First-principles data

PET-OMat-S (machine-learned potential) gives Nb4Ru5Ni [C2/m] an arithmetic mean of the Voigt and Reuss shear moduli of 80.74 GPa, an E$_{VRH}$ of 216.6 GPa, a Poisson's ratio (Hill) of 0.342, a longitudinal wave speed c$_{L}$ in a polycrystal of 5.777 km/s, a transverse acoustic velocity v$_{T}$ in polycrystalline form of 2.833 km/s and a Debye temperature (elastic) of 380.4 K.
PET-OMAD-S (machine-learned potential) gives AgCuIn$_{2}$Se$_{4}$ [I$\bar{4}$2m] an arithmetic mean of the Voigt and Reuss shear moduli of 16.30 GPa, an E$_{VRH}$ of 44.62 GPa, a C11 of 69.94 GPa, a C12 of 51.79 GPa, a C13 of 49.93 GPa and a C33 of 66.81 GPa.
SevenNet-l3i5 (machine-learned potential) predicts that Y$_{3}$Pd$_{2}$ [P4/mbm] has an arithmetic mean of the Voigt and Reuss shear moduli of 8.08 GPa, an E$_{VRH}$ of 23.36 GPa, a C11 of 79.30 GPa, a C12 of 71.35 GPa, a C13 of 68.18 GPa and a C33 of 71.12 GPa.
SevenNet-0 (machine-learned potential) predicts that Ag5PdAl [P1] has an arithmetic mean of the Voigt and Reuss shear moduli of 18.44 GPa, an E$_{VRH}$ of 52.10 GPa, a highest Γ-point phonon frequency of the simulation cell of 205.0 cm^-1, an Ag$_{6}$Al–Pd$_{6}$Al mixing energy (R$\bar{3}$ endmembers as reference) of -41.45 meV per atom, a Poisson's ratio (Hill) of 0.412 and a longitudinal wave speed c$_{L}$ in a polycrystal of 3.645 km/s.
SevenNet-l3i5 (machine-learned potential) predicts that Fe4PdNi5 [Pmmm] has an arithmetic mean of the Voigt and Reuss shear moduli of 65.04 GPa, an E$_{VRH}$ of 177.4 GPa, a Poisson's ratio (Hill) of 0.363, a longitudinal wave speed c$_{L}$ in a polycrystal of 5.847 km/s, a transverse acoustic velocity v$_{T}$ in polycrystalline form of 2.708 km/s and a Debye temperature (elastic) of 400.4 K.
DFT (PBEsol) gives Ca10LiIn [P-1] an arithmetic mean of the Voigt and Reuss shear moduli of 9.97 GPa, an E$_{VRH}$ of 25.54 GPa, a highest Γ-point phonon frequency of the simulation cell of 260.0 cm^-1, a Ca$_{5}$In–Ca$_{5}$Li mixing energy (C2/m endmembers as reference) of -0.102 meV per atom, a Poisson's ratio (Hill) of 0.281 and a longitudinal wave speed c$_{L}$ in a polycrystal of 4.071 km/s.
r2SCAN meta-GGA predicts that Y$_{2}$AlN$_{3}$ [C2/m] has an arithmetic mean of the Voigt and Reuss shear moduli of 89.23 GPa, an E$_{VRH}$ of 224.3 GPa, a Poisson's ratio (Hill) of 0.257, a longitudinal wave speed c$_{L}$ in a polycrystal of 7.151 km/s, a transverse acoustic velocity v$_{T}$ in polycrystalline form of 4.092 km/s and a Debye temperature (elastic) of 578.4 K.
PET-MAD-S 1.6 (machine-learned potential) predicts that ordered Sn$_{0.5}$Ge$_{1.5}$C [P3m1] has an arithmetic mean of the Voigt and Reuss shear moduli of 64.78 GPa, an E$_{VRH}$ of 161.0 GPa, a C11 of 188.7 GPa, a C12 of 61.30 GPa, a C13 of 49.36 GPa and a C33 of 245.0 GPa.
r2SCAN meta-GGA gives Ba$_{2}$SrSnO [P4/mmm] an arithmetic mean of the Voigt and Reuss shear moduli of 30.07 GPa, an E$_{VRH}$ of 72.96 GPa, a Poisson's ratio (Hill) of 0.213, a longitudinal wave speed c$_{L}$ in a polycrystal of 3.938 km/s, a transverse acoustic velocity v$_{T}$ in polycrystalline form of 2.378 km/s and a Debye temperature (elastic) of 249.0 K.
DFT (PBEsol) predicts that Ca$_{2}$AsH [P4/nmm] has an arithmetic mean of the Voigt and Reuss shear moduli of 38.26 GPa, an E$_{VRH}$ of 91.90 GPa, a C11 of 93.78 GPa, a C12 of 31.44 GPa and a C13 of 17.93 GPa.
MEAM (force field) predicts that MnNi$_{2}$ [I4$_{1}$/amd] has an arithmetic mean of the Voigt and Reuss shear moduli of 65.87 GPa, an E$_{VRH}$ of 175.0 GPa, a C11 of 230.4 GPa, a C12 of 141.2 GPa, a C13 of 139.5 GPa and a C33 of 229.0 GPa.
PET-OMat-S+D3(BJ) (machine-learned potential) predicts that In$_{6}$Ga$_{2}$TeSe$_{7}$ [Cm] has an arithmetic mean of the Voigt and Reuss shear moduli of 14.22 GPa, an E$_{VRH}$ of 36.26 GPa and a Poisson's ratio (Hill) of 0.275.
PET-OMat-S (machine-learned potential) gives MnPd$_{4}$Zn$_{3}$ [Pmmm] an arithmetic mean of the Voigt and Reuss shear moduli of 49.37 GPa, an E$_{VRH}$ of 132.1 GPa, a Poisson's ratio (Hill) of 0.338, a longitudinal wave speed c$_{L}$ in a polycrystal of 4.583 km/s, a transverse acoustic velocity v$_{T}$ in polycrystalline form of 2.268 km/s and a Debye temperature (elastic) of 309.9 K.
SevenNet-0 (machine-learned potential) gives Sc$_{2}$Pd$_{2}$Pb [P4/mbm] an arithmetic mean of the Voigt and Reuss shear moduli of 20.78 GPa, an E$_{VRH}$ of 58.16 GPa, a C11 of 123.7 GPa, a C12 of 94.37 GPa, a C13 of 79.58 GPa and a C33 of 117.1 GPa.
MACE-MPA-0 (machine-learned potential) predicts that Ga4GeSb2Te [I-42m] has an arithmetic mean of the Voigt and Reuss shear moduli of 23.49 GPa, an E$_{VRH}$ of 60.57 GPa, a C11 of 67.40 GPa, a C12 of 38.99 GPa, a C13 of 37.84 GPa and a C33 of 66.50 GPa.
PET-OMat-S (machine-learned potential) predicts that Sc$_{8}$Si$_{4}$TeSe$_{3}$ [R$\bar{3}$m] has an arithmetic mean of the Voigt and Reuss shear moduli of 40.53 GPa, an E$_{VRH}$ of 102.2 GPa, a C11 of 116.5 GPa, a C12 of 41.71 GPa, a C13 of 51.61 GPa and a C33 of 119.3 GPa.
DFT (PBEsol) gives CsNa$_{2}$Bi [P$\bar{3}$m1] an arithmetic mean of the Voigt and Reuss shear moduli of 7.41 GPa, an E$_{VRH}$ of 18.31 GPa, a C11 of 27.74 GPa, a C12 of 9.70 GPa, a C13 of 5.74 GPa and a C33 of 13.72 GPa.
MACE-MPA-0 (machine-learned potential) predicts that RuIr$_{2}$Co [P4/mmm] has an arithmetic mean of the Voigt and Reuss shear moduli of 200.5 GPa, an E$_{VRH}$ of 498.0 GPa, a C11 of 637.6 GPa, a C12 of 115.7 GPa, a C13 of 220.1 GPa and a C33 of 508.8 GPa.
PET-OMat-S (machine-learned potential) predicts that Al$_{10}$As$_{3}$P$_{5}$Sb$_{2}$ [Pm] has an arithmetic mean of the Voigt and Reuss shear moduli of 37.18 GPa, an E$_{VRH}$ of 96.44 GPa, a highest Γ-point phonon frequency of the simulation cell of 335.5 cm^-1, an Al$_{5}$As$_{4}$Sb–Al$_{5}$P$_{4}$Sb mixing energy (R$\bar{3}$m endmembers as reference) of 7.331 meV per atom, a Poisson's ratio (Hill) of 0.297 and a longitudinal wave speed c$_{L}$ in a polycrystal of 5.671 km/s.
PET-OMat-S+D3(BJ) (machine-learned potential) predicts that Rb$_{2}$KCoH$_{6}$ [Fm$\bar{3}$m] has an arithmetic mean of the Voigt and Reuss shear moduli of 17.41 GPa, an E$_{VRH}$ of 43.36 GPa, a C11 of 49.97 GPa, a C12 of 17.55 GPa, a C44 of 18.27 GPa and a Poisson's ratio (Hill) of 0.245.
DFT (PBEsol) gives CsYSnCl6 [P312] an arithmetic mean of the Voigt and Reuss shear moduli of 3.35 GPa, an E$_{VRH}$ of 9.23 GPa, a C11 of 23.47 GPa, a C12 of 18.40 GPa and a C13 of 8.95 GPa.
DFT (PBEsol) predicts that Sn$_{2}$Ge$_{2}$Si$_{9}$C [Cm] has an arithmetic mean of the Voigt and Reuss shear moduli of 53.09 GPa, an E$_{VRH}$ of 131.2 GPa, a highest Γ-point phonon frequency of the simulation cell of 684.7 cm^-1, a Ge$_{4}$Si$_{9}$C–Sn$_{4}$Si$_{9}$C mixing energy (Cm endmembers as reference) of 5.606 meV per atom, a Poisson's ratio (Hill) of 0.236 and a longitudinal wave speed c$_{L}$ in a polycrystal of 6.344 km/s.
r2SCAN meta-GGA predicts that CaAs$_{2}$ [P2$_{1}$/m] has an arithmetic mean of the Voigt and Reuss shear moduli of 32.47 GPa, an E$_{VRH}$ of 80.29 GPa, a Poisson's ratio (Hill) of 0.236, a longitudinal wave speed c$_{L}$ in a polycrystal of 4.545 km/s, a transverse acoustic velocity v$_{T}$ in polycrystalline form of 2.671 km/s and a Debye temperature (elastic) of 309.5 K.
MACE-MPA-0 (machine-learned potential) gives Hf2AlGa5 [Cmmm] an arithmetic mean of the Voigt and Reuss shear moduli of 75.81 GPa, an E$_{VRH}$ of 183.7 GPa, a highest Γ-point phonon frequency of the simulation cell of 328.0 cm^-1, a HfGa$_{3}$–HfAl$_{3}$ mixing energy (I4/mmm endmembers as reference) of 13.82 meV per atom, a Poisson's ratio (Hill) of 0.212 and a longitudinal wave speed c$_{L}$ in a polycrystal of 4.809 km/s.